Calculated properties

CdIn4P4S in R3m, Zn on In's site
functional: a hydrogen-like model (on r2SCAN+rVV10's band mass)
remark: a hydrogen-like estimate
trap depth of the deepest defect level, relative to the nearest band edge: 0.05 eV
dopant acceptor level above the VBM: 0.05 eV

Ga4Al5Sb9 in P3m1, no. 156, H interstitial defect
functional: r2SCAN+rVV10, against HSE06's band edges
trap depth of the deepest defect level, relative to the nearest band edge: 0.33 eV
donor level below the CBM: 0.80 eV
defect acceptor level above the valence band edge: 0.33 eV
formation energy of H_i⁺ at the VBM: 1.53 eV

HgBe3Te4 in P-4m2, no. 115, H interstitial defect
functional: r2SCAN+rVV10, against HSE06's band edges
trap depth of the deepest defect level, relative to the nearest band edge: 0.51 eV
donor level below the CBM: 1.09 eV
defect acceptor level above the valence band edge: 0.51 eV
formation energy of H_i⁺ at the VBM: 1.33 eV